Calculated properties

With BEEF-vdW, we obtain for interstitial Ag in TaReO6 [P21] (remark: in a cell of 16 atoms, may include the filling of a band) an Eb of one added Ag atom of -0.69 eV.